Q: What does r²SCAN+U give for YCrW2O8 (space group P2/c)?
A: The Y 4d electron count per atom (filled states) is 1.1, the occupied Y 4d band centre relative to the VBM is -5.35 eV, the Cr 3d electron count per atom (filled states) is 4.0, the occupied Cr 3d band centre relative to the VBM is -3.52 eV, the W 5d electron count per atom (filled states) is 3.2 and the occupied W 5d band centre relative to the VBM is -5.46 eV.